- NbNi₂ (101̄0) surface in P6₃/mmc, 12.3 Å film: optB88-vdW E_vac − E_F 4.12 eV
- Ca₅RhPd₄ (110) surface in P4/mmm, 9.9 Å film: r2SCAN+SOC E_vac − E_F 3.06 eV
- WMo2Si6 in Fmmm, (001) surface, 20.3 Å film: TASK E_vac − E_F 3.50 eV
- RuCuAl₂ (110) surface in Fm3̄m, 8.4 Å film: BEEF-vdW E_vac − E_F 4.90 eV